SnSi3 (space group P21/m) by DFT-PBEsol -> crystallographic density Dx 3.676 g/cm³, average nearest-neighbour interatomic distance 2.415 Å, lattice parameter a 6.643 Å, unit-cell edge length b 3.901 Å, unit cell dimension c 7.076 Å, ∠(a, c) of the conventional cell 90.27 °
rock salt SrTe, -2.4% uniaxial strain along [001] by DFT-PBE -> crystallographic density Dx 4.789 g/cm³, average nearest-neighbour interatomic distance 3.281 Å, min. Sr–1NN distance 3.281 Å, longest Sr–neighbour distance in the first coordination sphere 3.372 Å, average transverse strain 0.314 %; vs experiment: unstrained SrTe (rock-salt, Fm-3m): density = 4.83 g/cm³
CuScO2 (space group P4/mmm) by DFT-PBE -> crystallographic density Dx 5.451 g/cm³, average nearest-neighbour interatomic distance 2.052 Å, lattice parameter a 3.868 Å, unit cell dimension c 2.861 Å, mean distance between the scandium site and the 4 closest atoms 2.405 Å
B2 MgSc (space group Pm-3m) by DFT-PBE -> crystallographic density Dx 2.471 g/cm³, average nearest-neighbour interatomic distance 3.115 Å, lattice parameter a 3.597 Å, mean distance between the scandium site and the 8 closest atoms 3.115 Å; vs experiment: a = 3.594 Å (CsCl type, in two-phase alloy with 31.7 at.% Sc)
BaSrTi2O6 (space group Fm-3m), +1.5% biaxial strain in the (001) plane by DFT-r2SCAN -> crystallographic density Dx 5.470 g/cm³, average nearest-neighbour interatomic distance 2.149 Å, min. Sr–1NN distance 2.806 Å, longest Sr–neighbour distance in the first coordination sphere 2.840 Å, strain perpendicular to the (001) plane -0.954 %
CdCrTe2 (space group R3m) by DFT-PBEsol -> crystallographic density Dx 5.541 g/cm³, average nearest-neighbour interatomic distance 2.700 Å, lattice parameter a 4.466 Å, unit cell dimension c 21.84 Å, mean distance between the tellurium site and the 4 closest atoms 2.737 Å
InAl2Sb2As (space group P3m1) by DFT-r2SCAN -> crystallographic density Dx 4.654 g/cm³, average nearest-neighbour interatomic distance 2.601 Å, lattice parameter a 4.337 Å, unit cell dimension c 10.67 Å, mean distance between the antimony site and the 4 closest atoms 2.712 Å
tetragonal SnTiO3 (space group P4mm) by DFT-PBEsol -> crystallographic density Dx 5.512 g/cm³, average nearest-neighbour interatomic distance 1.953 Å, lattice parameter a 3.795 Å, unit cell dimension c 4.489 Å, mean distance between the tin site and the 8 closest atoms 2.581 Å
Ga2InAlP4 (space group P3m1), P3m1 order with 10% unlike pairs by DFT-PBEsol -> crystallographic density Dx 3.921 g/cm³, average nearest-neighbour interatomic distance 2.381 Å, lattice parameter a 3.915 Å, unit cell dimension c 25.85 Å
cubic Ca3NAs by DFT-PBE -> crystallographic density Dx 3.200 g/cm³, average nearest-neighbour interatomic distance 2.583 Å, lattice parameter a 4.770 Å, mean distance between the arsenic site and the 12 closest atoms 3.373 Å
MnCoNi6 (space group P4/mmm) by DFT-PBE -> crystallographic density Dx 8.660 g/cm³, average nearest-neighbour interatomic distance 2.487 Å, lattice parameter a 3.545 Å, unit cell dimension c 7.113 Å, mean distance between the cobalt site and the 12 closest atoms 2.489 Å
LiNbO3 (space group C2/m) by DFT (LDA) -> crystallographic density Dx 4.319 g/cm³, average nearest-neighbour interatomic distance 1.962 Å, lattice parameter a 4.973 Å, unit-cell edge length b 9.535 Å, unit cell dimension c 4.922 Å, ∠(a, c) of the conventional cell 103.1 °; vs experiment: LiNbO3 (R3c): density = 4.7 g/cm³ (single crystal, Li-deficient)
Hf5SnN6 (space group C2/m) by DFT-PBEsol -> crystallographic density Dx 12.64 g/cm³, average nearest-neighbour interatomic distance 2.232 Å, lattice parameter a 5.615 Å, unit-cell edge length b 9.654 Å, unit cell dimension c 5.621 Å, ∠(a, c) of the conventional cell 109.2 °
ScGe2SbS5 (space group P3m1) by rev-vdW-DF2 -> crystallographic density Dx 4.080 g/cm³, average nearest-neighbour interatomic distance 2.628 Å, lattice parameter a 3.808 Å, unit cell dimension c 15.31 Å, mean first-shell distance at the S site 2.705 Å
Ge2InScTe5 (space group P3m1) by rev-vdW-DF2 -> crystallographic density Dx 5.967 g/cm³, average nearest-neighbour interatomic distance 2.872 Å, lattice parameter a 4.136 Å, unit cell dimension c 17.72 Å, mean distance between the scandium site and the 6 closest atoms 2.935 Å
In3Ga3Al2P8 (space group P3m1) by DFT-PBE -> crystallographic density Dx 3.880 g/cm³, average nearest-neighbour interatomic distance 2.426 Å, lattice parameter a 4.000 Å, unit cell dimension c 26.42 Å, mean distance between the phosphorus site and the 4 closest atoms 2.460 Å
Sr2Pt5Zn5 (space group Amm2) by DFT-PBEsol -> crystallographic density Dx 11.43 g/cm³, average nearest-neighbour interatomic distance 2.642 Å, lattice parameter a 8.687 Å, unit-cell edge length b 5.518 Å, unit cell dimension c 8.960 Å, mean first-shell distance at the Zn site 2.775 Å
Ag2Bi3 (space group P-3m1) by DFT-PBE -> crystallographic density Dx 9.959 g/cm³, average nearest-neighbour interatomic distance 3.043 Å, lattice parameter a 4.990 Å, unit cell dimension c 6.516 Å, mean first-shell distance at the Bi site 3.334 Å
TaTiSiGe (space group Pm) by DFT (LDA) -> crystallographic density Dx 9.130 g/cm³, average nearest-neighbour interatomic distance 2.507 Å, lattice parameter a 5.010 Å, unit-cell edge length b 3.695 Å, unit cell dimension c 6.474 Å, ∠(a, c) of the conventional cell 90.37 °
LiZn7 (space group P-6m2) by DFT-PBEsol -> crystallographic density Dx 6.909 g/cm³, average nearest-neighbour interatomic distance 2.667 Å, lattice parameter a 2.733 Å, unit cell dimension c 17.27 Å, mean distance between the zinc site and the 12 closest atoms 2.703 Å
Zr2GeSiS8 (space group Pmmm) by DFT-PBEsol -> crystallographic density Dx 3.616 g/cm³, average nearest-neighbour interatomic distance 2.384 Å, lattice parameter a 3.498 Å, unit-cell edge length b 8.316 Å, unit cell dimension c 8.519 Å, mean first-shell distance at the S site 2.450 Å
GeSb2Te4 (space group R3m) by rVV10 -> crystallographic density Dx 5.986 g/cm³, average nearest-neighbour interatomic distance 3.029 Å, lattice parameter a 4.355 Å, unit cell dimension c 41.89 Å, mean distance between the antimony site and the 6 closest atoms 3.145 Å; vs experiment: GeSb2Te4 (stable, layered, R-3m): density = 6.467 g/cm³ (calculated from lattice parameters)
YBi2 (space group Cmcm) by DFT-r2SCAN -> crystallographic density Dx 9.427 g/cm³, average nearest-neighbour interatomic distance 3.242 Å, lattice parameter a 4.484 Å, unit-cell edge length b 17.32 Å, unit cell dimension c 4.597 Å, mean distance between the yttrium site and the 12 closest atoms 3.558 Å
Bi4GaAlSb6 (space group Pm) by DFT-r2SCAN -> crystallographic density Dx 7.126 g/cm³, average nearest-neighbour interatomic distance 2.837 Å, lattice parameter a 7.686 Å, unit-cell edge length b 4.349 Å, unit cell dimension c 11.90 Å, ∠(a, c) of the conventional cell 103.1 °
Mg2ZnO3 (space group C2/c) by DFT-PBE -> crystallographic density Dx 4.580 g/cm³, average nearest-neighbour interatomic distance 2.119 Å, lattice parameter a 5.245 Å, unit-cell edge length b 9.064 Å, unit cell dimension c 5.249 Å, ∠(a, c) of the conventional cell 109.7 °
AlGa3N4 (space group Imm2) by PBE+D3(BJ) -> crystallographic density Dx 4.641 g/cm³, average nearest-neighbour interatomic distance 1.841 Å, lattice parameter a 3.201 Å, unit-cell edge length b 11.80 Å, unit cell dimension c 5.536 Å, mean distance between the gallium site and the 3 closest atoms 1.855 Å
Cr3CN2 (space group Immm) by DFT-PBEsol -> crystallographic density Dx 6.544 g/cm³, average nearest-neighbour interatomic distance 1.988 Å, lattice parameter a 2.877 Å, unit-cell edge length b 4.011 Å, unit cell dimension c 8.620 Å, mean distance between the chromium site and the 6 closest atoms 2.025 Å
cubic SrTiO3 (space group Pm-3m) by DFT-PBEsol -> crystallographic density Dx 5.152 g/cm³, average nearest-neighbour interatomic distance 2.109 Å, lattice parameter a 3.896 Å, mean distance between the strontium site and the 12 closest atoms 2.755 Å; vs experiment: density = 5110 kg/m³ (298 K), a = 3.91 Å (single crystal, 298 K, (110)-oriented substrate, X-ray diffraction)
Na6Se5O (space group P3) by DFT-PBEsol -> crystallographic density Dx 3.115 g/cm³, average nearest-neighbour interatomic distance 2.453 Å, lattice parameter a 7.796 Å, unit cell dimension c 5.558 Å, mean first-shell distance at the Se site 2.413 Å
Ba3HfZr2O9 (space group P4/mmm) by DFT-r2SCAN -> crystallographic density Dx 6.871 g/cm³, average nearest-neighbour interatomic distance 2.268 Å, lattice parameter a 4.196 Å, unit cell dimension c 12.59 Å, mean distance between the zirconium site and the 6 closest atoms 2.100 Å
HfNbCSi (space group R3m) by DFT-PBE -> crystallographic density Dx 8.661 g/cm³, average nearest-neighbour interatomic distance 2.357 Å, lattice parameter a 3.223 Å, unit cell dimension c 19.92 Å, mean distance between the hafnium site and the 3 closest atoms 2.250 Å
ScBi2AlO6 (space group R3) by DFT-PBE -> crystallographic density Dx 7.240 g/cm³, average nearest-neighbour interatomic distance 2.052 Å, lattice parameter a 5.628 Å, unit cell dimension c 14.70 Å, mean distance between the bismuth site and the 6 closest atoms 2.426 Å